Li8N2Te (I41md), point defect Bi_Te, substitution level 1/4 by r²SCAN+D3(BJ)-ATM (remark: doubtful: the moment doesn't fit the electron count, so bands are partly filled on this k-mesh) -> net μ_spin per cell 0.669 μ_B, largest single-site spin moment (m_max) 0.096 μ_B
ceria (CeO2) (Fm-3m), C substituting for O, 1 in 32 by PBEsol+SOC -> net μ_spin per cell 1.998 μ_B, largest single-site spin moment (m_max) 0.699 μ_B, maximum magnitude of the site-projected orbital moment 0.148 μ_B
LiCd2GaS4 (I-42m), neutral point defect V_Cd, cell size N_atoms = 32 by DFT-LDA -> net μ_spin per cell 1.908 μ_B, largest single-site spin moment (m_max) 0.199 μ_B
spinel GeCu2O4 (I41/amd), point defect Co_Cu, substitution level 1/8 by optPBE-vdW (remark: not the ground state; doubtful: the moment doesn't fit the electron count, so bands are partly filled on this k-mesh) -> net μ_spin per cell 9.89 μ_B, largest single-site spin moment (m_max) 2.614 μ_B